When Mn at the Σ5 (310)[001] symmetric tilt grain boundary in bcc Mo (substituting for Mo, 1.27 solute atoms per nm²) is calculated with r2SCAN + Landauer transport (remark: this method missed its lab check on pure metals' clean boundaries; the functionals differ widely on the added resistance; what a magnetic solute adds depends strongly on the functional; the functionals differ on the solute's moment; may not be converged), the specific resistance, ↑ spin channel only is 1.61 fΩ m² and the spin-down RA product is 1.43 fΩ m².

When CH₂CC* on Si-terminated NiSi₂(111) is calculated with rev-vdW-DF2, the Bader charge on the adsorbate (net) is -1.32 e, the adsorbate-induced work function change, one adsorbate per 1.15 nm² is -0.01 eV and the harmonic ν_max of the adsorbate is 2994 cm^-1.

When the surface reaction cyclo[C(CC)CHCHCHCHCH](ads) → cyclo[C(CC)CCHCHCHCH](ads) + H(ads) on Ru(101̄5) is calculated with rev-vdW-DF2 (remark: not checked against measurements), the energy of reaction with all species adsorbed separately is 0.04 eV.

When F bound to the N vacancy in AlTiN₂ (I4₁/amd) (fluorine with 3 Al and 3 Ti in its coordination shell) is calculated with DFT-r2SCAN (remark: rough, from a coarse k-mesh), the V_rel is 3.9 Å³.

When the reaction GeH₂(SiH₃)-SiH₃ + HF + HCl (aq, Ge-Si cleavage, SiGe cluster model) (direct reaction with 1 M pre-associated etchant without forming an adduct, 3 extra explicit solvent waters) is calculated with LC-ωPBE-D3(BJ)/SMD//B3LYP-D4 (remark: this method missed its lab check; ωB97M-V's barriers for Ge and SiGe are far above those from measured etch rates), the overall free-energy barrier ΔG‡ (25 °C, largest climb from the reactants or any earlier minimum) is 178.8 kJ mol⁻¹ and the decadic logarithm of the Eyring–Polanyi rate per bond in s⁻¹ at 25 °C with the pre-formed etchant complex at 1 mol dm⁻³ is -18.5.

We ran DFT-r2SCAN on an H atom (neighbours Ga at 1.59 Å (which has 3 O), In at 2.31 Å (5 O); nearest O at 2.60 and 2.70 Å) at an O vacancy holding two H (charge +2; as one H on metal and a hydroxyl; the missing O was bonded to 1 In and 2 Ga; nearest metals Ga at 1.8 Å, In at 2.1 Å, Ga at 2.2 Å, In at 3.3 Å and Ga at 3.6 Å) in amorphous In-Ga-O with In:Ga = 1:2 (remark: such values missed their lab check, which had only other elements; a learned potential made the glass; the structure isn't a minimum in HSE06) and found that its ²H NMR quadrupolar coupling parameter C_Q is 0.071 MHz and its quadrupolar asymmetry parameter ηQ is 0.09.

When the reaction Si-CH3 + HF → Si-F + CH4 of one molecule with one Si-CH3 bond in hydrogenated a-SiC containing 42 atom % H (Si₄₀C₄₄H₆₀ supercell) (one representative site: d(Si–C) = 1.86 Å, attacked Si neighbors 4 C, leaving C neighbors 3 H + 1 Si, ∠Si–C–X = 107°, 113°, 114° from this bond) is calculated with PBE0-D3(BJ) on r2SCAN+rVV10 geometries (remark: the glass is a bond-switching model), the computed Γ-point band gap of the cell before the molecule is introduced is 4.35 eV, the computed zone-center band gap of the supercell with the intact molecule next to the reaction site is 4.36 eV, the computed electronic gap of the cell at k = 0 in the transition state (TS) is 4.27 eV and the computed zone-centre energy gap of the cell at the product geometry is 4.39 eV.

We ran PBEsol + Boltzmann transport with a constant mean free path on MoZn7 (Fm-3m) (r2SCAN structure) (remark: the same calculation in r2SCAN missed its lab check) and found that its apparent carrier conc. n_Hall at 295 K (from magnitude of avg. RH) is 2.37 ×10²² cm⁻³ and its μH/λ at 295 K (mean free path λ in nm) is 1.50 cm2/V·s.

We ran LC-ωPBE-D3(BJ)/SMD//B3LYP-D4 on the aqueous cleavage of the Si-N bond of Si(NHSiH3)3-NH2 (a cluster model of silicon nitride) by H2O2 (keeping its O-O bond) (associative attack at 1 molar etchant, with 3 more water molecules included explicitly) (remark: this method missed its lab check; the change with temperature is unreliable; ωB97M-V's Si-N barriers are far below those from measured etch rates) and found that its log₁₀(k_TST/s⁻¹) per bond (80 °C, [etchant] = 1 M) is 3.0.

When a nearest-neighbor V(N)–Hᵢ pair in Si₂N₂O (Cmc2₁) (charge -1, spin 1/2, about C1 symmetry, nucleus: Si with 1 H at 1.54 Å, 1 O at 1.66 Å and 2 N at 1.78 to 1.81 Å, with the most spin) is calculated with DFT-HSE06 (remark: this charge is never the stable one; the isotropic part lacks core polarization), the eigenvalue of A(²⁹Si) closest to zero is -305 MHz, the intermediate-magnitude principal value of the ²⁹Si hyperfine tensor is -311 MHz and the largest-magnitude principal value of the ²⁹Si hyperfine tensor is -381 MHz.

When the gas-phase reaction InMe3(OH2) → InMe3 + H2O is calculated with a collision-limit estimate on r2SCAN-D4//PBE0-D3(BJ) (remark: not checked against measurements), the upper limit of log10 k∞ (k∞ in s⁻¹) at 200 °C is 11.8, the upper limit of log10 k∞ (k∞ in s⁻¹) at 300 °C is 12.6 and the upper limit of log10 k∞ (k∞ in s⁻¹) at 400 °C is 13.1.

We ran r2SCAN ΔSCF on r2SCAN+rVV10 geometries on an Al atom (in AlCl2; bonded to 2 Cl, and to O and Ir of the surface) of reacted AlMeCl2 (split into AlCl2 (on Ir and O) and CH3 (on O)) on 0.25 ML O(fcc)/Ir(111)-(2×2) (coverage 0.98 × 10¹⁴ cm⁻²) (remark: its lab check passed, but had no case like this; its calibration, in a metal, may not carry over; other products may be lower) and found that its Al 2p3/2 core-level binding energy (CLBE, Fermi-level reference, aligned to one measured peak) is 73.28 eV.